Q: What does r2SCAN molecular dynamics give for the recoil ejection of Cl from the surface of amorphous InGaZnO$_4$ bearing OH, reconstructed and then loaded with 3.4 HCl per square nanometre (outermost Cl atom with 1 Cl-Zn bond to the surface, 5.656 eV recoil along the outward surface normal, 1.16 nm² cell, 0 K, single trajectory) (remark: the fragment may still share charge with the slab where its flight was stopped; a learned potential made the glass)?
A: The sphere-integrated magnetic moment on the Cl after 89.8 fs is 0.24 μB.